DFT results

- rhombohedral BPH6 (11-20) (R3): r²SCAN+rVV10 surface energy σ 0.11 J/m2